Computed values

amorphous SiO2 surface at a coverage of 4.1 F atoms per nm², Zr atom (bonded to 4 Cl, and to F of the surface) of intact adsorbed ZrCl4, adsorption density 0.69 nm⁻² | PBEsol ΔSCF on r²SCAN+rVV10 geometries (remark: not checked against measurements; one small patch, and a learned potential made the glass; the surface is metastable, as it has a lower form; less sure for a transition metal in a compound) | core-level Zr 3d5/2 binding-energy shift (relative to Zr bonded to 4 Cl in gaseous ZrCl4) -0.71 eV
clean m-ZrO2(-111), surface Zr atom (bonded to 6 O, and to As of the adsorbate; 1.1 Å below the adsorbate-free surface's top heavy atom) beside intact adsorbed AsH3, adsorption density 0.75 nm⁻² | PBEsol ΔSCF on r²SCAN+rVV10 geometries (remark: its lab check passed, but had no case like this; less sure for a transition metal in a compound) | core-level Zr 3d5/2 binding-energy shift (relative to the substrate's own line) 0.11 eV